First-principles data

## AlScBa [I4/mmm, tetragonal]
PET-OMAD-S (machine-learned potential) results
incompressibility: 31 GPa

## ZnCa$_{2}$Sr$_{3}$N$_{3}$Cl$_{3}$ [Cm, monoclinic]
PET-MAD-S 1.6+D3(BJ) (machine-learned potential) results
incompressibility: 58 GPa

## GaCdPdBa [R3m, rhombohedral]
DFT-HSE06 results
incompressibility: 45 GPa

## RuTiK$_{2}$O$_{6}$ [Fm-3m, cubic]
DFT-PBEsol results
incompressibility: 179 GPa

## ScY$_{3}$Mg$_{2}$ [P4/mmm, tetragonal]
DFT-PBEsol results
incompressibility: 43 GPa

## AlAuO$_{2}$ [Pna2$_{1}$, orthorhombic]
DFT-PBEsol results
incompressibility: 52 GPa

## Ti$_{2}$Hf$_{2}$CN$_{3}$ [P4mm, tetragonal]
PET-OMat-S (machine-learned potential) results
incompressibility: 248 GPa

## KSr3Zn2 [P4mm]
DFT-PBEsol results
incompressibility: 15 GPa